DFT results

## ferroelectric o-phase (Pca21) ZrO₂ (001) layer between two grounded W (110) contacts, 8 cation planes thick, bcc W strained to fit the film, abrupt single-domain model, polarization counted from cubic fluorite, with 1/2 F added for each outermost cation at its top interface, polarized away from the top interface
TASK on r2SCAN+rVV10 geometries results
remark: not checked against measurements
shift of the top interface's electron barrier from the stoichiometric interface's: -0.32 eV

## ferroelectric o-phase (Pca21) Hf₀.₅Zr₀.₅O₂ (111) layer between two grounded Ru (0001) contacts, 6 cation planes thick, ordered alloy, hcp Ru strained to fit the film, abrupt single-domain model, polarization counted from cubic fluorite, with Sc in place of all the outermost cations and 1/2 O removed for each outermost cation at its top interface, polarized away from the top interface
r2SCAN+rVV10 results
remark: not checked against measurements
shift of the top interface's electron barrier from the stoichiometric interface's: 0.36 eV